{"formula": "tetragonal CuGeP₂", "sg": "I-42d", "case": "under biaxial strain of +2% in the (001) plane", "xc": "DFT-HSE06", "lowest optical phonon at the zone centre (negative if imaginary) [cm⁻¹]": 99.83}
{"formula": "HgGaCl4", "sg": "P-1", "xc": "vdW-DF3-opt1", "formation energy [eV per atom]": -1.08}
{"formula": "trigonal Ga₂Al₂N₃P", "sg": "P3m1", "case": "biaxially strained by +1.6% in the (0001) plane, cell otherwise fixed", "xc": "DFT-HSE06", "calculated band gap [eV]": 0.00}
{"formula": "monoclinic PbSbO₂F", "sg": "P2₁/m", "xc": "r²SCAN+rVV10", "lowest optical phonon at the zone centre (negative if imaginary) [cm⁻¹]": 48.51}
{"formula": "hexagonal Be₅Sc", "sg": "P6/mmm", "xc": "DFT-r2SCAN", "remark": "without LO-TO splitting", "highest zone-center phonon [cm⁻¹]": 704}
{"formula": "tetragonal SrRhNiGa₂", "sg": "I-4m2", "xc": "LDA (VWN)", "density of states within about 0.2 eV of the Fermi level [states/eV per atom]": 0.407}
{"formula": "orthorhombic SnGe₅Si₂", "sg": "Amm2", "xc": "GFN1-xTB (tight binding)", "remark": "without LO-TO splitting", "highest zone-center phonon [cm⁻¹]": 333}
{"formula": "cubic Sc₂IrCu", "sg": "Fm-3m", "case": "under biaxial strain of +1.6% in the (110) plane", "xc": "DFT-r2SCAN", "volume [Å³ per atom]": 17.0}
{"formula": "triclinic NaLi₂H₃I₂ClBr₃", "sg": "P1", "xc": "DFT-r2SCAN", "shear modulus (Hill average) [GPa]": 3.56, "Young's modulus (Hill average) [GPa]": 9.41, "highest zone-centre vibration of the computed cell [cm⁻¹]": 2729, "Poisson's ratio (Hill average)": 0.322, "longitudinal speed of sound in a polycrystal [km/s]": 2.186, "transverse speed of sound in a polycrystal [km/s]": 1.121}
{"formula": "tetragonal SrMg₂Y", "sg": "P4/mmm", "xc": "DFT-PBEsol", "remark": "without LO-TO splitting", "highest zone-center phonon [cm⁻¹]": 203}
{"formula": "tetragonal MnAu₄", "sg": "I4/m", "xc": "DFT-r2SCAN", "formation energy [eV per atom]": -0.21}
{"formula": "tetragonal Cu₂ZnGeTe₄", "sg": "I-4", "case": "under biaxial strain of -0.5% in the (110) plane", "xc": "DFT-PBEsol", "lowest optical phonon at the zone centre (negative if imaginary) [cm⁻¹]": 52.25}
{"formula": "rhombohedral SrYInSnO₆", "sg": "R3", "xc": "GW (G0W0@r²SCAN)", "calculated smallest direct gap [eV]": 4.378}
{"formula": "LiCo2Si", "sg": "Fm-3m", "xc": "DFT-HSE06", "formation energy [eV per atom]": -0.20}
{"formula": "tetragonal AgNi₂Ga", "sg": "P4/mmm", "xc": "DFT (LDA)", "formation energy [eV per atom]": -0.16}
{"formula": "CuPt-ordered InGaAs₂", "sg": "R3m", "xc": "PET-OMAD-S (machine-learned potential)", "energy relative to the P3m1 structure [meV/atom]": -2.76}